Relaxed structures from a DFT study of interstitial Si near the interface of SiO2 on Si(001) (model 3)

They can include metastable forms and reference structures, such as a clean host or a free molecule. Learned potentials proposed many of the starting structures, and made any amorphous part.

A periodic cell (H6O69Si134, charge +2), relaxed in r2SCAN:
209
Lattice="10.8886 0 0 0 10.8886 0 0.5359 0.1607 30.0152" pbc="T T T"
O 2.857 8.256 0.115
O 8.341 2.765 0.237
Si 4.444 4.095 0.548
Si 1.716 7.146 0.527
Si 1.321 1.303 0.603
Si 3.981 9.376 0.562
Si 7.29 1.597 0.728
Si 7.48 7.412 0.711
Si 9.187 9.113 0.676
Si 9.428 3.84 0.852
Si 2.875 5.445 1.777
Si 2.867 0.097 1.913
Si 0.132 8.24 1.922
Si 5.62 8.263 1.893
Si 5.692 2.788 2.024
Si 8.309 5.577 1.978
Si 8.361 10.877 2.044
Si 0.098 2.647 2.103
Si 1.521 4.144 3.24
Si 4.249 6.821 3.184
Si 4.247 1.432 3.288
Si 9.74 6.852 3.333
Si 1.484 9.632 3.269
Si 6.88 9.627 3.347
Si 9.665 1.33 3.447
Si 6.967 4.216 3.356
Si 2.881 2.812 4.646
Si 2.888 8.222 4.577
Si 5.57 0.102 4.719
Si 8.318 2.806 4.708
Si 0.203 5.495 4.68
Si 5.57 5.55 4.687
Si 8.317 8.243 4.655
Si 0.179 10.913 4.765
Si 1.516 1.464 6.028
Si 4.22 4.185 6.02
Si 9.702 4.162 6.029
Si 1.546 6.898 5.996
Si 6.95 6.908 6.021
Si 4.201 9.593 5.998
Si 6.937 1.472 6.051
Si 9.656 9.588 6.057
Si 2.865 0.085 7.379
Si 8.313 0.108 7.412
Si 0.157 2.816 7.419
Si 5.587 2.843 7.404
Si 8.327 5.536 7.374
Si 2.886 5.557 7.407
Si 0.172 8.241 7.385
Si 5.587 8.274 7.392
Si 4.2 1.484 8.709
Si 1.511 4.202 8.747
Si 6.961 4.204 8.743
Si 9.687 6.9 8.719
Si 1.496 9.639 8.741
Si 6.926 9.655 8.747
Si 9.661 1.48 8.776
Si 4.241 6.927 8.769
Si 11.042 0.119 10.127
Si 5.554 0.159 10.087
Si 2.875 2.841 10.113
Si 5.622 5.561 10.128
Si 11.044 5.562 10.111
Si 2.873 8.31 10.129
Si 8.325 8.273 10.062
Si 8.301 2.858 10.155
Si 9.641 9.647 11.426
Si 1.507 1.504 11.474
Si 6.848 1.535 11.468
Si 4.243 4.202 11.462
Si 9.69 4.235 11.486
Si 1.509 6.932 11.458
Si 6.998 6.936 11.453
Si 4.202 9.734 11.468
Si 8.207 0.11 12.723
Si 5.632 8.363 12.726
Si 11.054 2.867 12.848
Si 2.906 5.577 12.807
Si 11.009 8.293 12.791
Si 2.864 0.202 12.907
Si 5.529 2.88 12.942
Si 8.355 5.6 12.88
Si 9.518 1.505 14.004
Si 4.296 7.027 14.044
Si 1.441 9.674 14.128
Si 1.58 4.222 14.195
Si 6.954 4.273 14.226
Si 9.721 6.981 14.245
Si 6.922 9.675 14.171
Si 4.159 1.554 14.395
Si 10.846 0.146 15.35
Si 2.902 8.335 15.377
Si 8.3 2.842 15.536
Si 11.146 5.601 15.545
Si 5.747 5.865 15.474
Si 5.585 0.108 15.604
Si 8.343 8.389 15.557
Si 2.982 3.138 15.816
O 0.81 1.389 16.002
Si 9.88 4.064 16.773
Si 4.264 4.791 16.831
Si 1.905 6.798 16.799
Si 7.151 1.277 16.932
Si 4.177 9.59 16.852
Si 9.422 10.004 16.883
Si 7.096 7.058 17.006
Si 0.619 2.363 17.301
O 2.162 2.914 17.277
O 8.291 0.19 17.412
O 3.085 5.812 17.363
H 3.282 10.458 17.676
O 1.37 7.701 18.043
O 5.194 4.283 18.064
Si 8.754 5.696 18.123
O 6.43 1.95 18.231
O 10.158 9.367 18.194
Si 5.569 8.405 18.345
O 11.059 1.369 18.492
O 9.909 6.779 18.539
Si 10.867 8.029 18.791
Si 5.8 3.19 19.08
O 5.995 9.723 19.246
O 4.952 7.332 19.413
O 4.595 2.763 20.041
O 6.95 3.81 20.015
Si 10.83 1.262 20.095
Si 8.319 4.683 20.145
O 9.245 1.14 20.444
O 11.168 8.247 20.355
H 9.438 3.804 20.503
O 0.597 2.607 20.655
O 0.676 10.841 20.711
Si 5.652 10.188 20.784
O 4.486 0.396 20.997
Si 4.739 7.383 21.03
O 8.202 5.834 21.298
O 3.192 7.02 21.317
Si 4.336 1.957 21.415
O 1.726 4.765 21.432
Si 10.96 9.485 21.374
O 7.008 10.824 21.357
Si 8.562 0.212 21.599
O 5.135 8.864 21.553
O 9.368 9.695 21.616
Si 1.497 3.203 21.848
O 5.7 6.346 21.789
O 2.87 2.341 21.954
Si 2.439 5.949 22.264
Si 7.09 5.907 22.468
O 5.42 2.324 22.556
O 0.791 9.174 22.778
O 8.736 0.964 23.013
O 6.953 4.425 23.084
O 3.58 5.205 23.129
O 0.639 3.076 23.206
O 1.429 6.687 23.278
O 7.533 6.956 23.617
Si 6.111 3.209 23.716
Si 0.68 7.984 23.871
H 1.037 2.904 24.062
O 10.029 7.611 24.129
Si 8.155 1.076 24.506
O 7.086 2.277 24.6
O 5.022 3.827 24.739
Si 3.912 4.99 24.674
Si 8.647 7.131 24.778
O 7.419 10.571 24.901
O 4.38 6.4 25.307
O 1.331 8.472 25.259
O 2.566 4.444 25.38
O 9.408 1.397 25.482
O 8.832 5.682 25.498
O 5.603 8.739 25.743
H 2.874 10.437 25.722
O 8.151 8.231 25.874
Si 7.056 9.426 25.978
O 0.836 2.643 26.126
Si 2.204 9.29 26.345
Si 4.695 7.557 26.389
Si 10.234 2.173 26.616
Si 2.079 3.561 26.622
O 3.328 8.248 26.929
O 9.451 3.533 27.041
Si 9.092 5.119 26.982
O 3.278 2.624 27.158
O 5.475 4.152 27.393
O 7.046 10.151 27.44
O 1.225 9.863 27.521
O 10.338 5.988 27.588
O 5.521 6.824 27.593
O 5.494 1.448 27.665
O 10.463 1.114 27.83
O 1.704 4.58 27.81
Si 4.691 2.827 27.904
O 7.765 5.363 27.873
Si 6.175 5.436 28.104
Si 6.236 0.234 28.436
Si 11.136 10.688 28.504
Si 0.657 5.535 28.559
O 10.001 9.692 29.118
O 1.471 6.779 29.203
O 5.142 10.233 29.246
H 7.735 7.33 29.296
O 7.27 0.939 29.461
O 4.454 3.119 29.499
H 2.352 2.389 29.594
O 10.879 4.641 29.712
O 5.892 5.323 29.712
O 1.04 0.277 29.841

A periodic cell (H6O69Si134, charge +2), relaxed in r2SCAN:
209
Lattice="10.8886 0 0 0 10.8886 0 0.5359 0.1607 30.0152" pbc="T T T"
O 2.817 8.221 0.147
O 8.319 2.732 0.246
Si 1.284 1.26 0.65
Si 4.384 4.087 0.605
Si 1.671 7.126 0.591
Si 3.939 9.339 0.603
Si 7.44 7.381 0.733
Si 9.138 9.085 0.709
Si 7.253 1.583 0.752
Si 9.436 3.786 0.847
Si 2.819 5.419 1.831
Si 2.833 0.06 1.95
Si 5.577 8.221 1.92
Si 5.658 2.769 2.046
Si 8.303 5.536 1.958
Si 0.085 8.223 1.96
Si 0.06 2.599 2.146
Si 8.308 10.849 2.066
Si 4.208 6.785 3.224
Si 4.214 1.402 3.311
Si 1.474 4.102 3.28
Si 1.445 9.6 3.309
Si 6.954 4.187 3.363
Si 9.699 6.812 3.35
Si 6.833 9.589 3.369
Si 9.619 1.283 3.48
Si 2.839 8.18 4.607
Si 5.523 0.061 4.738
Si 2.84 2.768 4.668
Si 8.274 2.765 4.726
Si 0.149 5.452 4.703
Si 5.539 5.502 4.7
Si 8.267 8.197 4.665
Si 0.131 10.87 4.796
Si 4.184 4.134 6.036
Si 1.496 6.846 6.019
Si 6.909 6.862 6.04
Si 4.157 9.549 6.022
Si 1.475 1.417 6.051
Si 6.894 1.425 6.068
Si 9.655 4.114 6.054
Si 9.606 9.53 6.075
Si 8.262 0.051 7.42
Si 5.537 2.787 7.416
Si 10.999 2.764 7.432
Si 2.837 5.5 7.415
Si 8.275 5.485 7.389
Si 5.54 8.223 7.403
Si 10.998 8.178 7.399
Si 2.814 10.923 7.396
Si 4.16 1.42 8.729
Si 9.634 6.833 8.748
Si 1.441 9.573 8.743
Si 9.616 1.415 8.78
Si 1.469 4.138 8.764
Si 6.909 4.147 8.753
Si 4.192 6.868 8.773
Si 6.881 9.595 8.763
Si 5.499 0.086 10.101
Si 2.831 2.776 10.121
Si 8.245 2.791 10.138
Si 5.56 5.501 10.128
Si 10.992 5.488 10.124
Si 2.813 8.242 10.119
Si 8.263 8.207 10.079
Si 10.99 10.936 10.12
Si 9.597 9.575 11.431
Si 1.477 1.408 11.465
Si 6.804 1.47 11.464
Si 4.194 4.142 11.477
Si 9.634 4.14 11.486
Si 1.469 6.858 11.46
Si 6.92 6.871 11.468
Si 4.138 9.648 11.473
Si 8.153 10.929 12.705
Si 11.004 2.752 12.808
Si 2.851 5.509 12.824
Si 8.281 5.514 12.85
Si 10.975 8.222 12.78
Si 5.523 8.268 12.751
Si 2.815 0.113 12.914
Si 5.483 2.811 12.932
Si 9.52 1.368 13.998
Si 4.215 6.936 14.132
Si 6.823 9.63 14.128
Si 1.513 4.103 14.152
Si 6.907 4.191 14.231
Si 9.661 6.89 14.182
Si 1.416 9.565 14.155
Si 4.119 1.482 14.383
Si 8.262 8.318 15.42
Si 10.816 10.888 15.381
Si 8.321 2.764 15.461
Si 11.066 5.488 15.464
Si 5.692 5.748 15.533
Si 2.816 8.252 15.493
Si 5.554 10.967 15.617
Si 2.922 3.058 15.765
O 0.754 1.251 16.046
Si 9.872 3.971 16.777
Si 1.753 6.629 16.8
Si 9.324 9.821 16.831
Si 7.217 1.232 16.868
Si 4.159 4.68 16.861
Si 7.073 7.047 16.943
Si 4.157 9.556 16.878
O 2.128 2.824 17.248
Si 0.599 2.262 17.306
O 2.971 5.702 17.382
O 8.29 10.977 17.378
H 3.302 10.409 17.761
Si 8.471 5.434 18.036
O 0.952 7.222 18.104
O 6.683 2.065 18.165
O 4.906 4.044 18.16
O 9.796 8.936 18.151
Si 5.604 8.397 18.319
O 11.063 1.318 18.545
Si 6.212 3.44 18.884
O 7.411 4.551 18.905
Si 10.569 7.75 18.903
O 9.517 6.397 19.152
O 6.169 9.697 19.175
O 4.936 7.389 19.424
Si 10.909 1.266 20.153
H 9.587 4.184 20.316
O 5.835 3.101 20.398
O 11.023 8.199 20.372
O 4.755 0.678 20.627
O 9.339 1.219 20.567
Si 5.761 10.3 20.642
O 0.729 2.597 20.681
O 0.712 10.788 20.711
Si 9.694 5.591 20.829
Si 4.738 7.537 21.036
O 3.306 2.775 21.099
Si 4.789 2.188 21.232
O 7.084 10.858 21.349
O 1.761 4.894 21.355
O 8.255 6.042 21.411
O 3.206 7.166 21.401
O 5.066 9.073 21.446
Si 10.954 9.468 21.397
Si 1.861 3.276 21.603
Si 8.612 0.271 21.674
O 9.388 9.738 21.689
O 5.735 6.533 21.8
Si 2.463 6.03 22.276
Si 7.063 5.966 22.499
O 5.319 2.262 22.76
O 0.806 9.112 22.772
O 6.901 4.423 22.94
O 8.728 0.996 23.1
O 1.5 2.834 23.106
O 3.591 5.231 23.117
O 1.42 6.661 23.33
Si 6.12 3.261 23.755
O 7.443 6.915 23.752
H 1.847 3.305 23.872
Si 0.642 7.958 23.902
O 9.976 7.585 24.102
Si 8.119 1.111 24.586
O 7.131 2.385 24.652
Si 3.89 5.028 24.683
O 5.109 3.989 24.779
Si 8.615 7.146 24.844
O 7.322 10.629 24.938
O 2.561 4.318 25.29
O 4.202 6.457 25.349
O 1.252 8.459 25.299
O 9.358 1.375 25.586
O 8.842 5.715 25.578
H 2.752 10.469 25.686
O 5.572 8.721 25.757
O 8.145 8.299 25.89
Si 7.002 9.453 26.006
O 0.755 2.67 26.204
Si 4.613 7.593 26.428
Si 2.12 9.33 26.36
Si 2.023 3.57 26.619
Si 10.175 2.185 26.708
O 3.275 8.336 26.962
O 9.366 3.54 27.105
Si 9.02 5.126 27.069
O 3.191 2.636 27.219
O 5.373 4.15 27.44
O 1.14 9.897 27.528
O 6.976 10.162 27.468
O 5.418 6.823 27.615
O 5.403 1.441 27.715
O 1.685 4.726 27.686
O 10.229 5.992 27.74
O 10.405 1.14 27.93
O 7.654 5.371 27.888
Si 4.605 2.821 27.968
Si 6.07 5.438 28.144
Si 6.167 0.233 28.479
Si 0.625 5.519 28.597
Si 11.072 10.689 28.559
O 9.942 9.675 29.148
O 1.407 6.756 29.279
H 7.684 7.322 29.316
O 5.093 10.211 29.286
O 7.215 0.94 29.481
H 2.293 2.338 29.624
O 4.382 3.111 29.559
O 10.957 4.478 29.69
O 5.802 5.329 29.749
O 0.998 0.228 29.895

A periodic cell (H6O69Si134, charge +1, net moment 1 μB), relaxed in r2SCAN:
209
Lattice="10.8886 0 0 0 10.8886 0 0.5359 0.1607 30.0152" pbc="T T T"
O 2.805 8.173 0.137
O 8.304 2.684 0.237
Si 4.397 4.032 0.612
Si 1.667 7.07 0.585
Si 3.927 9.294 0.592
Si 1.267 1.228 0.664
Si 7.43 7.333 0.725
Si 9.127 9.041 0.704
Si 7.245 1.532 0.754
Si 9.425 3.734 0.842
Si 2.818 5.368 1.817
Si 2.817 0.01 1.939
Si 8.292 5.486 1.945
Si 0.075 8.168 1.944
Si 5.563 8.174 1.906
Si 5.653 2.712 2.052
Si 8.295 10.799 2.062
Si 10.925 2.556 2.155
Si 4.195 6.738 3.218
Si 4.195 1.35 3.308
Si 1.462 4.058 3.274
Si 9.683 6.764 3.341
Si 1.427 9.549 3.301
Si 6.943 4.14 3.362
Si 6.815 9.538 3.363
Si 9.599 1.232 3.486
Si 2.818 8.129 4.595
Si 2.818 2.717 4.659
Si 8.253 2.713 4.723
Si 0.129 5.403 4.694
Si 5.52 5.45 4.69
Si 8.247 8.144 4.655
Si 5.501 10.894 4.73
Si 0.113 10.818 4.787
Si 1.45 1.369 6.046
Si 4.158 4.084 6.029
Si 9.632 4.064 6.048
Si 1.471 6.801 6.012
Si 6.884 6.812 6.034
Si 4.13 9.498 6.016
Si 6.865 1.374 6.062
Si 9.584 9.483 6.066
Si 5.503 2.73 7.407
Si 10.97 2.712 7.425
Si 2.808 5.449 7.403
Si 8.245 5.43 7.381
Si 10.972 8.132 7.39
Si 5.511 8.169 7.395
Si 2.786 10.871 7.388
Si 8.233 10.887 7.409
Si 4.122 1.371 8.727
Si 6.871 4.09 8.744
Si 9.596 6.793 8.732
Si 1.413 9.526 8.74
Si 9.579 1.367 8.773
Si 1.431 4.096 8.755
Si 4.158 6.816 8.767
Si 6.847 9.546 8.755
Si 2.787 2.73 10.111
Si 8.202 2.735 10.135
Si 5.521 5.44 10.118
Si 10.951 5.453 10.106
Si 2.784 8.191 10.117
Si 8.219 8.151 10.074
Si 5.466 10.921 10.094
Si 10.948 10.883 10.11
Si 9.555 9.518 11.421
Si 1.416 1.373 11.452
Si 6.765 1.407 11.469
Si 4.146 4.093 11.472
Si 9.57 4.126 11.458
Si 1.425 6.815 11.454
Si 6.874 6.809 11.463
Si 4.118 9.59 11.474
Si 8.113 10.852 12.712
Si 10.935 2.747 12.768
Si 2.804 5.467 12.818
Si 5.493 8.192 12.765
Si 10.919 8.163 12.78
Si 5.44 2.764 12.924
Si 8.227 5.469 12.869
Si 2.768 10.952 12.873
Si 9.429 1.397 13.946
Si 1.424 4.091 14.127
Si 1.357 9.542 14.116
Si 9.612 6.841 14.213
Si 4.155 6.884 14.155
Si 6.833 9.504 14.155
Si 4.063 1.421 14.342
Si 6.83 4.156 14.25
Si 10.743 10.918 15.26
Si 8.208 2.698 15.483
Si 10.993 5.438 15.507
Si 2.724 8.212 15.481
Si 5.478 10.843 15.529
Si 5.63 5.707 15.586
Si 8.258 8.217 15.556
Si 2.841 3.018 15.679
O 0.704 1.167 16.077
Si 7.065 1.094 16.821
Si 9.777 3.892 16.767
Si 4.03 4.622 16.829
Si 1.659 6.628 16.844
Si 9.358 9.878 16.779
Si 4.102 9.481 16.857
Si 7.059 6.902 17.047
O 2.065 2.816 17.167
Si 0.55 2.23 17.295
O 8.23 10.94 17.339
O 2.885 5.676 17.365
H 3.278 10.373 17.729
O 10.275 9.414 18.044
O 6.273 1.719 18.103
O 4.622 3.838 18.123
Si 8.305 5.128 18.176
O 0.94 7.263 18.161
Si 5.573 8.351 18.305
O 11.145 1.367 18.627
O 7.172 4.084 18.687
Si 5.9 3.136 18.8
Si 10.87 8.257 18.995
O 6.085 9.698 19.123
O 4.92 7.381 19.453
O 9.6 7.488 19.614
Si 9.347 5.943 20.078
Si 10.936 1.562 20.218
O 0.823 8.86 20.235
O 5.587 2.922 20.351
H 10.63 5.321 20.413
O 9.357 1.446 20.579
O 0.635 3.009 20.556
Si 5.829 10.269 20.633
O 4.677 0.512 20.808
O 0.842 0.433 21.082
Si 4.893 7.51 21.073
O 1.997 5.063 21.243
O 7.187 10.934 21.154
Si 4.638 2.058 21.321
O 3.137 2.621 21.278
O 8.411 5.915 21.393
Si 11.218 9.825 21.439
O 5.408 8.979 21.518
O 9.59 9.883 21.482
Si 8.693 0.345 21.574
Si 1.797 3.479 21.572
O 3.368 7.327 21.563
O 5.835 6.377 21.714
Si 2.555 6.15 22.292
Si 7.182 5.848 22.419
O 5.265 2.235 22.806
O 6.982 4.31 22.871
O 0.853 9.303 22.868
O 1.211 3.213 23.049
O 8.725 0.912 23.078
O 3.595 5.291 23.183
O 1.401 6.767 23.234
Si 6.147 3.228 23.732
O 7.511 6.815 23.682
H 1.705 3.464 23.837
Si 0.655 8.05 23.879
O 9.986 7.677 24.069
Si 8.117 1.05 24.556
O 7.132 2.325 24.634
Si 3.923 5.009 24.72
O 5.2 4.039 24.761
Si 8.651 7.126 24.785
O 7.306 10.579 24.926
O 2.626 4.218 25.297
O 1.276 8.433 25.315
O 4.163 6.418 25.449
O 8.941 5.714 25.54
O 9.355 1.317 25.562
H 2.758 10.455 25.715
O 8.115 8.24 25.848
O 5.55 8.681 25.781
Si 6.991 9.405 25.994
O 0.76 2.601 26.175
Si 2.119 9.316 26.382
Si 4.596 7.573 26.489
Si 2.023 3.5 26.612
Si 10.168 2.144 26.674
Si 9.027 5.101 27.027
O 3.268 8.338 27.017
O 9.375 3.513 27.053
O 3.164 2.564 27.261
O 5.314 4.123 27.44
O 1.121 9.884 27.532
O 6.978 10.118 27.458
O 1.646 4.675 27.645
O 5.409 1.404 27.708
O 5.401 6.804 27.678
O 7.624 5.327 27.789
O 10.198 5.951 27.779
O 10.379 1.117 27.918
Si 4.591 2.771 27.98
Si 6.058 5.394 28.136
Si 6.164 0.186 28.471
Si 0.612 5.459 28.594
Si 11.046 10.671 28.559
O 9.923 9.649 29.145
O 1.411 6.687 29.271
H 7.682 7.263 29.307
O 5.083 10.165 29.27
O 7.206 0.887 29.481
O 4.392 3.049 29.573
H 2.287 2.317 29.653
O 10.966 4.406 29.688
O 5.846 5.247 29.747
O 0.968 0.215 29.894

A periodic cell (H6O69Si134, charge +1, net moment 1 μB), relaxed in r2SCAN:
209
Lattice="10.8886 0 0 0 10.8886 0 0.5359 0.1607 30.0152" pbc="T T T"
O 8.316 2.687 0.249
O 2.8 8.168 0.154
Si 4.372 4.053 0.631
Si 1.661 7.07 0.609
Si 3.911 9.296 0.617
Si 1.259 1.217 0.682
Si 7.426 7.327 0.715
Si 9.112 9.05 0.689
Si 7.23 1.562 0.773
Si 9.454 3.722 0.848
Si 2.803 5.37 1.848
Si 8.303 5.481 1.932
Si 0.057 8.173 1.944
Si 5.56 8.163 1.906
Si 2.801 10.887 1.966
Si 5.639 2.73 2.066
Si 8.274 10.796 2.057
Si 10.926 2.538 2.18
Si 4.197 6.73 3.23
Si 4.192 1.341 3.316
Si 1.459 4.041 3.295
Si 9.68 6.754 3.342
Si 1.416 9.531 3.316
Si 6.952 4.139 3.363
Si 6.812 9.522 3.366
Si 9.589 1.208 3.49
Si 2.813 8.11 4.603
Si 2.816 2.696 4.674
Si 8.247 2.693 4.722
Si 0.119 5.386 4.702
Si 5.523 5.436 4.696
Si 8.241 8.124 4.66
Si 5.495 10.874 4.734
Si 0.1 10.795 4.797
Si 4.166 4.059 6.032
Si 1.474 6.772 6.017
Si 6.885 6.785 6.043
Si 4.128 9.471 6.021
Si 1.448 1.338 6.053
Si 6.867 1.347 6.063
Si 9.628 4.033 6.051
Si 9.582 9.45 6.074
Si 5.505 2.697 7.407
Si 10.964 2.676 7.429
Si 2.809 5.415 7.405
Si 8.239 5.39 7.387
Si 5.505 8.136 7.4
Si 10.971 8.096 7.394
Si 2.78 10.835 7.394
Si 8.231 10.853 7.411
Si 4.13 1.328 8.72
Si 9.605 6.741 8.728
Si 1.414 9.482 8.748
Si 9.582 1.32 8.78
Si 6.871 4.043 8.756
Si 1.437 4.051 8.75
Si 4.159 6.774 8.774
Si 6.853 9.503 8.753
Si 2.791 2.679 10.1
Si 8.199 2.677 10.144
Si 5.517 5.392 10.127
Si 10.954 5.397 10.104
Si 2.779 8.141 10.125
Si 8.226 8.098 10.061
Si 10.947 10.832 10.121
Si 5.469 10.875 10.086
Si 1.437 1.318 11.447
Si 9.557 9.447 11.423
Si 6.768 1.337 11.48
Si 4.138 4.032 11.473
Si 9.583 4.058 11.456
Si 1.42 6.755 11.459
Si 6.893 6.755 11.454
Si 4.128 9.54 11.464
Si 5.511 8.145 12.744
Si 8.106 10.759 12.717
Si 10.951 2.677 12.764
Si 2.789 5.397 12.823
Si 10.912 8.091 12.796
Si 5.429 2.694 12.918
Si 8.244 5.407 12.855
Si 2.78 10.891 12.871
Si 9.478 1.271 13.915
Si 4.181 6.819 14.105
Si 1.384 9.462 14.106
Si 1.403 4.031 14.151
Si 6.846 4.08 14.209
Si 9.609 6.761 14.237
Si 6.832 9.418 14.187
Si 4.067 1.349 14.354
Si 10.764 10.793 15.28
Si 8.24 2.596 15.387
Si 2.766 8.13 15.443
Si 5.644 5.641 15.524
Si 10.971 5.367 15.567
Si 8.228 8.089 15.603
Si 5.485 10.779 15.559
Si 2.818 2.937 15.683
O 0.699 1.071 16.081
Si 7.142 1.026 16.773
Si 9.713 3.781 16.766
Si 4.061 4.543 16.752
Si 1.717 6.561 16.825
Si 9.368 9.733 16.8
Si 4.099 9.402 16.862
Si 7.01 6.763 17.112
O 2.023 2.76 17.164
Si 0.517 2.144 17.286
O 2.937 5.596 17.333
O 8.282 10.86 17.307
H 3.245 10.285 17.716
O 4.758 3.795 18.015
O 6.495 1.767 18.071
Si 7.997 4.732 18.15
O 1.128 7.295 18.146
O 10.175 9.208 18.114
Si 5.561 8.303 18.346
O 11.109 1.282 18.617
Si 6.179 3.279 18.6
Si 10.915 8.085 19.009
O 6.123 9.685 19.078
O 9.791 7.061 19.525
O 4.909 7.418 19.561
O 8.565 4.818 19.684
Si 11.009 1.551 20.21
O 5.942 3.161 20.197
O 0.772 8.743 20.281
O 0.799 2.986 20.434
Si 5.852 10.4 20.527
O 4.838 0.776 20.561
Si 9.344 5.915 20.575
O 9.449 1.507 20.66
O 3.391 2.934 20.948
O 0.906 0.382 21.028
Si 4.87 2.323 21.08
O 7.242 10.961 21.089
O 1.962 5.172 21.183
Si 4.787 7.702 21.16
H 10.452 5.325 21.306
Si 1.967 3.551 21.398
Si 11.225 9.803 21.422
O 9.602 9.897 21.443
O 5.234 9.228 21.467
Si 8.728 0.368 21.571
O 8.293 6.561 21.609
O 3.256 7.478 21.615
O 5.707 6.662 21.971
Si 2.474 6.237 22.281
O 5.391 2.457 22.61
Si 7.096 6.165 22.602
O 1.512 3.095 22.877
O 7.049 4.564 22.869
O 0.834 9.336 22.881
O 8.721 0.867 23.097
O 3.515 5.372 23.163
O 1.284 6.784 23.227
Si 6.212 3.402 23.634
H 1.946 3.409 23.676
Si 0.601 8.093 23.893
O 7.371 6.978 23.973
O 9.919 7.783 24.106
Si 8.08 1.116 24.545
O 7.165 2.446 24.518
O 5.214 4.141 24.671
Si 3.908 5.075 24.684
Si 8.638 7.264 24.934
O 7.223 10.69 24.973
O 2.652 4.226 25.27
O 1.256 8.444 25.322
O 4.14 6.477 25.431
O 9.296 1.383 25.577
O 8.994 5.846 25.645
H 2.712 10.493 25.685
O 5.566 8.72 25.809
O 8.171 8.409 25.992
Si 6.97 9.505 26.049
O 0.719 2.644 26.117
Si 2.096 9.353 26.371
Si 4.582 7.619 26.484
Si 1.971 3.553 26.567
Si 10.145 2.193 26.671
O 3.26 8.397 27.007
O 9.375 3.571 27.076
Si 8.996 5.151 27.098
O 3.065 2.622 27.302
O 5.219 4.163 27.432
O 1.538 4.762 27.539
O 1.1 9.916 27.525
O 6.928 10.206 27.507
O 5.315 1.445 27.723
O 5.355 6.835 27.684
O 7.548 5.32 27.776
O 10.379 1.16 27.908
Si 4.505 2.815 27.995
O 10.099 5.985 27.962
Si 5.989 5.416 28.135
Si 6.093 0.256 28.507
Si 0.587 5.466 28.626
Si 11.026 10.704 28.553
O 9.899 9.681 29.135
O 1.425 6.67 29.294
H 7.664 7.254 29.301
O 5.037 10.211 29.308
O 7.136 0.975 29.498
O 4.345 3.084 29.592
H 2.29 2.306 29.682
O 11.039 4.35 29.707
O 5.8 5.269 29.748
O 0.945 0.227 29.896
